Calculated properties

## Ge2Ga2O5 (P-3m1)
rVV10 results
energy of formation: -1.3 eV/atom